Simulation summary

With ωB97M-V/SMD//B3LYP-D4, we obtain for the first transition state in the aqueous cleavage of the Si-O bond of Si(OH)3-OSi(NH2)3 (a cluster model of silicon oxynitride) by water (helped by H3PO4) (3 further explicit waters, etchant at 1 mol/L, associative path; at this point: Si-O forms and 2 H transfers) a Si-O Wiberg bond order (bond to the leaving group) of 0.56, an intrinsic atomic orbital charge on the central Si of 1.87 e, an intrinsic atomic orbital charge on the leaving O of -1.02 e and a Si-O Wiberg bond order (forming bond) of 0.53.
With ωB97M-V/SMD//B3LYP-D4, we obtain for the fourth transition state in the aqueous cleavage of the Si-O bond of Si(OH)3-OHf(OH)3 (a cluster model of a silicate of Hf) by H3PO4 (3 further explicit waters, etchant at 1 mol/L, associative path; at this point: Si-O breaks) a Si-O Wiberg bond order (bond to the leaving group) of 0.23, an intrinsic atomic orbital charge on the central Si of 1.90 e and an intrinsic atomic orbital charge on the leaving O of -0.80 e.
Calculations on the second transition state in the aqueous cleavage of the Si-O bond of Si(OH)2F-OH by HF with H3PO4 (3 further explicit waters, etchant at 1 mol/L, its parts already together, associative path; at this point: H transfer) with ωB97M-V/SMD//B3LYP-D4 yield a Si-O Wiberg bond order (bond to the leaving group) of 0.66, an intrinsic atomic orbital charge on the central Si of 1.97 e and an intrinsic atomic orbital charge on the leaving O of -0.86 e.
Calculations on the fourth intermediate in the aqueous cleavage of the Si-O bond of SiF3-OSiH3 (a cluster model of SiO2) by H3PO4 (1 further explicit water, etchant at 1 mol/L, associative path; at this point: adduct) with ωB97M-V/SMD//B3LYP-D4 yield a Si-O Wiberg bond order (bond to the leaving group) of 0.35, an intrinsic atomic orbital charge on the central Si of 1.97 e and an intrinsic atomic orbital charge on the leaving O of -0.81 e.